* Si3As4 [P-43m, cubic]: DFT (r2SCAN) vibrational contribution to the free energy at 50 K 43 meV/atom, vibrational contribution to the free energy at 100 K 40 meV/atom, vibrational contribution to the free energy at 200 K 25 meV/atom, vibrational contribution to the free energy at 298 K 1 meV/atom, vibrational contribution to the free energy at 600 K -114 meV/atom, vibrational contribution to the free energy at 1000 K -324 meV/atom
* Sc11Ge10 [I4/mmm, tetragonal], for T = 300 K: DFT (r2SCAN) phonon frequency below which 50% of the heat is carried 52 cm⁻¹, phonon frequency below which 90% of the heat is carried 137 cm⁻¹
* LiBa2Fe2N3 [C2/c], at 600 K: DFT (r2SCAN) upper cut-off frequency enclosing 50% of the integrated spectral thermal conductivity κ(ω) for 100 nm grains 53 cm⁻¹, upper cut-off frequency enclosing 90% of the integrated spectral thermal conductivity κ(ω) for 100 nm grains 160 cm⁻¹
* Bi3AsS6 [P21/m], electrons: r2SCAN + spin-orbit coupling (remark: The undoped crystal's own electrons and holes change the coefficient by 10 μV/K or more up to 10¹⁸ per cm³ at 600 K and up to 10¹⁹ at 900 K, and the second set's often at heavier doping and lower temperature too. Those values hang on the gap, and on giving electrons and holes the same relaxation time. r2SCAN usually makes a gap too narrow. HSE06 gives these bands a gap of 0.95 eV) maximum power factor divided by relaxation time at 300 K 5.1 ×10¹⁰ W/(m K² s), maximum power factor divided by relaxation time at 600 K 11 ×10¹⁰ W/(m K² s), maximum power factor divided by relaxation time at 900 K 13 ×10¹⁰ W/(m K² s)
* 3R-MoSeS [R3m]: r2SCAN+rVV10 and r2SCAN second-order elastic constant C11 209 GPa, second-order elastic constant C12 53.6 GPa, second-order elastic constant C13 14.3 GPa, second-order elastic constant C33 45.3 GPa, second-order elastic constant C44 15.1 GPa, second-order elastic constant C14 3.6 GPa
* Cs4SnO4 [P21/c], Sn 3d core level, reference: white tin, in space group 141: DFT (r2SCAN) E_B measured from E_VBM 483.98 eV, chemical shift of the core level -0.92 eV, core-level shift in the initial-state approximation -2.87 eV, final-state contribution to the core-level shift 1.96 eV
* Sc3Al5O12 [Ia-3d, cubic], for T = 300 K: DFT (r2SCAN) lattice thermal conductivity 5.2 W/(m·K), isotopically pure lattice thermal conductivity 5.5 W/(m·K), lattice thermal conductivity at a crystallite size of 100 nm 4.0 W/(m·K), lattice contribution to the thermal diffusivity 1.8 mm²/s, C_V 2.85 MJ/(m³ K), anharmonic linewidth/frequency (heat-capacity-weighted, %) 2.6
* CaGa2O4 [P21/c]: DFT (r2SCAN) Ca root mean square displacement (1D RMSD) at 298 K 0.097 Å, Ga root mean square displacement (1D RMSD) at 298 K 0.078 Å, O root mean square displacement (1D RMSD) at 298 K 0.101 Å
* rock-salt sodium bromide, for T = 300 K: r2SCAN+rVV10 cubic-to-harmonic force ratio in percent at classical thermal displacements 28, Γ_4ph as a percentage of Γ_total for heat-carrying phonons 25, coherences' conductivity κ_C as a percentage of total lattice thermal conductivity 2
* zinc manganese oxide [I4_1/amd, tetragonal], for T = 600 K: r2SCAN+U heat-carrier mean free path (median) 50 nm, median speed of heat-carrying phonons 3.3 km/s, median τ_ph (heat carriers) 11 ps
* SbO2 [Pnna], electrons: r2SCAN + spin-orbit coupling thermoelectric power at 900 K and a carrier density of 1e+18 cm⁻³ -657 uV/K, thermoelectric power at 900 K and a carrier density of 1e+19 cm⁻³ -459 uV/K, thermoelectric power at 900 K and a carrier density of 1e+20 cm⁻³ -264 uV/K, thermoelectric power at 900 K and a carrier density of 1e+21 cm⁻³ -93 uV/K
* BiMgO2F [P4mm, tetragonal]: r2SCAN+rVV10 Bi root mean square displacement (1D RMSD) at 298 K 0.082 Å, Mg root mean square displacement (1D RMSD) at 298 K 0.084 Å, O root mean square displacement (1D RMSD) at 298 K 0.090 Å, F root mean square displacement (1D RMSD) at 298 K 0.135 Å
* ordered CaHf0.5Zr0.5N2 [P2/m, monoclinic], for T = 300 K: DFT (r2SCAN) cubic-to-harmonic force ratio in percent at classical thermal displacements 11, Γ_4ph as a percentage of Γ_total for heat-carrying phonons 9, coherences' conductivity κ_C as a percentage of total lattice thermal conductivity 4
* Cs2HgPdCl6 [I4/mmm], electrons: r2SCAN + spin-orbit coupling (remark: The undoped crystal's own electrons and holes change the coefficient by 10 μV/K or more up to 10¹⁸ per cm³ at 900 K, and the second set's often at heavier doping and lower temperature too. Those values hang on the gap, and on giving electrons and holes the same relaxation time. r2SCAN usually makes a gap too narrow. HSE06 gives these bands a gap of 2.15 eV) thermoelectric power at 600 K and a carrier density of 1e+18 cm⁻³ -677 uV/K, thermoelectric power at 600 K and a carrier density of 1e+19 cm⁻³ -479 uV/K, thermoelectric power at 600 K and a carrier density of 1e+20 cm⁻³ -285 uV/K, thermoelectric power at 600 K and a carrier density of 1e+21 cm⁻³ -112 uV/K
* C2H5N3NaO4PS [P-1, triclinic]: r2SCAN+rVV10 and r2SCAN electron polaron coupling constant α 6.11, Fröhlich electron-phonon coupling parameter for holes 14.1, ⟨ħω_LO⟩ 59 meV
* rock-salt RbF [Fm-3m]: DFT (r2SCAN) high-frequency dielectric constant 2.04, ionic dielectric constant 4.06, refr. index 1.43, refractive index anisotropy (Δn) 0.000, sub-gap reflectivity R 0.031, high-frequency polarizability α_∞ 2.75 Å³ per formula unit [measured: electronic permittivity = 1.93 (NaCl structure, 290 K), refractive index = 1.396 (at 589 nm, 298 K)]